| crystal | case | method | remark | ¹⁷O Fermi contact term [MHz] | principal value of A(¹⁷O) with the smallest magnitude [MHz] | ¹⁷O hyperfine principal value (intermediate in magnitude) [MHz] | principal value of A(¹⁷O) with the largest magnitude [MHz] |
|---|---|---|---|---|---|---|---|
| non-crystalline InGaZnO4 | O atom (neighbours Ga at 1.85 Å (which has 4 O), Zn at 2.07 Å (4 O), In at 2.12 Å (4 O), Zn at 2.38 Å (5 O); 2.14 Å from the defect) at an O vacancy (charge +1; the missing O was bonded to 2 In, 1 Ga and 1 Zn; nearest metals In at 2.1 Å, In at 2.2 Å, Ga at 2.4 Å, Zn at 2.5 Å and In at 3.2 Å) | HSE06 on r²SCAN geometries | not checked against measurements; a learned potential made the glass; this form is never the stable one in HSE06 | -67.8 | -54.7 | -54.9 | -93.8 |